the Ir(111) slab with a single B-for-Ir substitution at 4.4 Å depth (optimized geometry has B off its nominal site) was studied in rev-vdW-DF2, where its B height above the topmost atoms of the clean surface equals -5.09 angstrom, its B offset from the lattice site equals 1.25 angstrom, its B–Ir NN distance equals 2.07 angstrom, its net charge on boron (Bader partitioning) equals 0.42 e and its largest atomic displacement in the host lattice equals 0.08 angstrom. Within rev-vdW-DF2, B-doped Nb(110) (one substitutional B in the topmost layer) (optimized geometry has B off its nominal site) is found to have a B height above the topmost atoms of the clean surface of -0.56 angstrom, a B offset from the lattice site of 0.91 angstrom, a B–Nb NN distance of 2.36 angstrom, a net charge on boron (Bader partitioning) of -1.14 e and a largest atomic displacement in the host lattice of 0.14 angstrom. Within rev-vdW-DF2, Al-terminated RuAl(100) with one Al atom in the surface plane replaced by B (remark: run without spin, though it may be magnetic) is found to have a B height above the topmost atoms of the clean surface of -0.70 angstrom, a B offset from the lattice site of 0.70 angstrom, a B–Ru NN distance of 2.11 angstrom, a B–Al NN distance of 2.24 angstrom, a net charge on boron (Bader partitioning) of -0.23 e and a largest atomic displacement in the host lattice of 0.12 angstrom. the Si-terminated TaSi2(10-12) slab with B substituted at one Si site 1.9 Å below the surface (optimized geometry has B off its nominal site) was studied in rev-vdW-DF2, where its B height above the topmost atoms of the clean surface equals -1.04 angstrom, its B offset from the lattice site equals 0.87 angstrom, its B–Si NN distance equals 2.05 angstrom, its B–Ta NN distance equals 2.33 angstrom, its net charge on boron (Bader partitioning) equals -1.21 e and its largest atomic displacement in the host lattice equals 0.09 angstrom. substitutional B at a lattice site 0.8 Å below the stepped Ru(10-15) surface was studied in rev-vdW-DF2, where its B height above the topmost atoms of the clean surface equals -1.08 angstrom, its B offset from the lattice site equals 0.48 angstrom, its B–Ru NN distance equals 2.24 angstrom, its net charge on boron (Bader partitioning) equals -0.10 e and its largest atomic displacement in the host lattice equals 0.19 angstrom. B in place of one Al atom in the top plane of the Al-terminated Al3Ta(110) surface was studied in rev-vdW-DF2, where its B height above the topmost atoms of the clean surface equals -0.54 angstrom, its B offset from the lattice site equals 0.54 angstrom, its B–Al NN distance equals 2.17 angstrom, its B–Ta NN distance equals 2.52 angstrom, its net charge on boron (Bader partitioning) equals -1.63 e and its largest atomic displacement in the host lattice equals 0.10 angstrom. B_Si in NiSi(010) (Ni/Si-terminated, site depth 5.0 Å) (b < a < c setting) was studied in rev-vdW-DF2, where its B height above the topmost atoms of the clean surface equals -5.07 angstrom, its B offset from the lattice site equals 0.13 angstrom, its B–Ni NN distance equals 2.09 angstrom, its net charge on boron (Bader partitioning) equals -0.10 e and its largest atomic displacement in the host lattice equals 0.32 angstrom. B in place of one Si atom 5.1 Å below the Si-terminated C49-TiSi2(021) surface (axes a < c < b) was studied in rev-vdW-DF2 (remark: the real surface would probably be partly covered by its own adatoms), where its B height above the topmost atoms of the clean surface equals -5.11 angstrom, its B offset from the lattice site equals 0.03 angstrom, its B–Si NN distance equals 2.31 angstrom, its B–Ti NN distance equals 2.62 angstrom, its net charge on boron (Bader partitioning) equals -0.84 e and its largest atomic displacement in the host lattice equals 0.22 angstrom. Si-terminated PtSi(011) with one Si atom in the surface plane replaced by B (b < a < c setting) was studied in rev-vdW-DF2, where its B height above the topmost atoms of the clean surface equals -0.76 angstrom, its B offset from the lattice site equals 0.76 angstrom, its B–Pt NN distance equals 2.21 angstrom, its B–Si NN distance equals 2.40 angstrom, its net charge on boron (Bader partitioning) equals 0.23 e and its largest atomic displacement in the host lattice equals 0.12 angstrom. B at a subsurface interstitial site of Pt(111) (2.1 B atoms/nm², lowest-energy site 2.15–4.3 Å below the surface) was studied in rev-vdW-DF2, where its B height above the topmost atoms of the clean surface equals -3.35 angstrom, its B–Pt NN distance equals 2.08 angstrom and its net charge on boron (Bader partitioning) equals 0.64 e. Within rev-vdW-DF2, substitutional B at a lattice site 4.0 Å below the ferromagnetic Co(0001) surface is found to have a B height above the topmost atoms of the clean surface of -4.03 angstrom, a B offset from the lattice site of 0.06 angstrom, a B–Co NN distance of 2.34 angstrom, a net charge on boron (Bader partitioning) of -0.34 e, a change in the slab's magnetic moment of -2.7 μB and a largest atomic displacement in the host lattice of 0.10 angstrom. B substituting for one Si atom in the top layer of the Co/Si-terminated CoSi(100) surface was studied in rev-vdW-DF2, where its B height above the topmost atoms of the clean surface equals -0.43 angstrom, its B offset from the lattice site equals 0.47 angstrom, its B–Co NN distance equals 2.02 angstrom, its B–Si NN distance equals 2.24 angstrom, its net charge on boron (Bader partitioning) equals -0.28 e and its largest atomic displacement in the host lattice equals 0.16 angstrom.